Calculated properties

Crystal; Space group; System; Method; Remark; Mean phonon-defect scattering rate from the mass change alone (2 THz) [ns⁻¹]; Mean phonon-defect scattering rate from the mass change alone (3 THz) [ns⁻¹]; Mean phonon-defect scattering rate from the mass change alone (4 THz) [ns⁻¹]; Mean phonon-defect scattering rate from the mass change alone (6 THz) [ns⁻¹]; Mean phonon-defect scattering rate from the mass change alone (8 THz) [ns⁻¹]; Mean phonon-defect scattering rate from the mass change alone (12 THz) [ns⁻¹]
4H-SiC; P63mc; Au on Si's site, 4H polytype, hexagonal (h) Si site, neutral, 3 unpaired electrons, 1e20 defects/cm³; r2SCAN + T-matrix and Boltzmann transport; "this method missed its lab check; leaves out scattering by the defect's spin or reorientation"; 4.3; 56; 790; 130; 62; 68